DFT results

| compound | symmetry | system | method | remark | result |
|---|---|---|---|---|---|
| hafnia | Pca2_1, orthorhombic | complex of a substitutional Si impurity at the Hf site and the O self-interstitial (Si_Hf–O_i), in its lowest form at each charge | HSE06 | not checked against measurements | (+/0) CTL above the VBM 1.21 eV; shift per unit pressure of the (+1/0) defect level measured from the valence band edge, ET − EV -4 meV/GPa; d(EC − ET)/dp, +1/0 level 13 meV/GPa |
| Rh | Fm-3m | dissolved Li | PBEsol on r2SCAN geometries | the same calculation in r2SCAN missed its lab check on differences between solutes | Q_vac (equilibrium, from the most stable site) 3.94 eV |
| monolayer MoS2, with one top S in 16 missing | - | etch step SOCl2(g) → Cl (on 3 Mo) + SOCl (near the surface, with no covalent bond to it) (SOCl2 breaking its S-Cl bond), 1.40 nm² cell | r2SCAN+rVV10 | not checked against measurements; the path was followed in a higher electronic state | product energy relative to the separated reactants -1.22 eV |
| Cu(111)/Rh(111) interface between fcc Cu and fcc Rh | - | listed from the bottom up, coherent, strained by up to 3.1%, close-packed rows parallel | PBEsol + Landauer transport | the same calculation in r2SCAN missed its lab check; an idealized interface | areal resistance 0.387 fΩ m²; average electron reflection coefficient, incident from the bottom Cu 14.5 %; mean electron reflectivity seen from the upper Rh 58.7 %; conductance per area from the Landauer formula 0.9464 ×10¹⁵ S/m² |
| greenockite (cadmium sulphide) | - | Ni interstitial defect (Ni_i) | DD-RSH-CAM | a lower state may be missing; this method missed its lab check on levels | ZPL position for hole capture by a center of charge +1 2.00 eV; lattice relaxation energy for hole capture by the +1 charge state 0.88 eV; average vibrational quantum for hole capture by a center of charge +1 18 meV; lower bound on the HR factor for hole capture at charge +1 47.7; classical barrier for nonradiative hole capture in charge state +1 0.36 eV; peak emission energy Eem for hole capture at charge +1 (if radiative) 1.12 eV |
| reaction HCl* + O* → OH* + Cl* on Ni/Si-terminated NiSi(111) precovered with 10.4 O per nm² | - | 1.16 nm² cell | r2SCAN+rVV10//rev-vdW-DF2 | the same calculation in rev-vdW-DF2 missed its lab check on clean surfaces' barriers; the layer has a lower arrangement that the search missed; the surface itself rearranges; the layer rearranges into a higher form than its reference, and a lower one may exist; the search may have missed a lower arrangement of the layer; may include a further rebuilding of the surface; it binds differently on the clean surface; the top lies below the separated reactants or products | change in transition-state energy from the clean surface, with both energies relative to the gas -0.57 eV |
| Dy2O3 | Ia-3 | Si on O's site | G0W0 from r2SCAN + r2SCAN relaxation energies | an unsure finite-size correction; a charge may not be stable; the host's gap may be too narrow; the carriers probably lie mostly on the host's atoms; not converged with the cell's size; not checked against measurements; 4f levels left out | (5+/4+) CTL above the VBM 2.08 eV |
| polar orthorhombic HfO2 (space group Pca2_1) with 3.12% of the cations replaced by In and 3.12% by Nb | - | stress-free, one quasi-random Hf30InNbO64 cell, lowest unconstrained path found for polarization reversal in 32 formula units | LDA | not checked against measurements | ferroelectric switching barrier 59.1 meV per formula unit |
| ordered Sc0.125Al0.875N | Cm, monoclinic | Ta interstitial defect (Ta_i), an ordered alloy, with the pure elements as reservoirs | rev-vdW-DF2 with HSE06 band edges | a lower state may be missing; an unsure finite-size correction; not checked against measurements | defect formation energy E^f for a mid-gap Fermi level 7.70 eV; lowest-formation-energy charge state at midgap 3 e |
| unsupported (010) nanosheet comprising 6 cationic layers of orthorhombic Pca21-Hf0.5Zr0.5O2 | - | polar axis c, Hf and Zr in alternate planes, 2×1 cell, bare | HSE06 on r2SCAN+rVV10 geometries | not checked against measurements; the k-mesh can miss a band edge | IP (average of both sides) 8.84 eV; electron affinity averaged over both surfaces 3.56 eV; calculated band gap (counting any surface states) 5.28 eV |
| amorphous In-Zn oxide (In:Zn = 1:3) | - | Zn atom (bonded to 4 O; to 5 O without the defect; 2.75 Å from the defect) at an O vacancy holding one H (charge -1; as H on metal; the missing O was bonded to 1 In and 3 Zn; nearest metals In at 1.4 Å, Zn at 1.8 Å, Zn at 2.1 Å, Zn at 2.7 Å and Zn at 3.3 Å) | r²SCAN | such values missed their lab check; a learned potential made the glass; it may ionize in a larger cell; metals trap two of the electrons, and in HSE06 such forms are almost never as stable as charge +1; the sign means little, as η is near 1 | ⁶⁷Zn NQCC (C_Q) -20.8 MHz; ηQ 0.97 |
| zinc-blende GaP | F-43m | O on P's site, charge 0, spin 1/2, about C3v symmetry, nucleus: P with 4 Ga at 2.35 to 2.36 Å, 2.36 Å from the atom with the most spin, mean of 3 alike | HSE06 | the isotropic part lacks core polarization | A_iso(³¹P) 79.7 MHz; b(³¹P) (A∥ = a + 2b) 13.2 MHz |
| tungsten | Pm-3n, cubic | F_i diffusion, under 1 bar of F2, as if the solution stayed dilute and no compound formed | RPBE + harmonic transition-state theory on rescaled r2SCAN geometries and vibrations | not checked against measurements | common logarithm of the permeability coefficient in atoms per metre per second at 100 °C -23.8; common logarithm of the permeability coefficient in atoms per metre per second at 400 °C -5.4; common logarithm of the permeability coefficient in atoms per metre per second at 800 °C 3.2 |
| GaN (wurtzite), Ca content 16.7% and Ta content 8.33% of cation sites | - | stress-free, one quasi-random Ga36Ca8Ta4N48 cell, lowest unconstrained path found for polarization reversal in 48 formula units | r2SCAN+rVV10 | - | saddle-point volume per cation site 25.36 Å3; ratio of lattice constants c/a at the transition state 1.623; calculated band gap (at the transition state) 1.60 eV |
| free-standing monolayer h-BN with one H-functionalized pore (six-atom ring vacancy, one H at each of the 6 rim sites) and a single CH4 molecule on the sheet | - | - | RPBE-D3(0) on r2SCAN+rVV10 geometries | r2SCAN+rVV10 missed its lab check on the few such cases measured | adsorption energy (in its physisorption well on the way out, negative if bound) -0.145 eV; adsorption energy (in its physisorption well on the way in, negative if bound) -0.141 eV |
| gas-phase dissociative ionization e⁻ + BCl3(OMe2) → BCl2(OMe2) + Cl⁺ + 2 e⁻ | - | - | CCSD(T)//ωB97X-D3(BJ) | not checked against measurements | thermochemical threshold Eth(0 K) 17.83 eV |